Simulation summary

When Y₄HfZr₂O₁₂ in #2 is calculated with r²SCAN, the mean distance from Hf to its 6 nearest neighbours is 2.088 Å.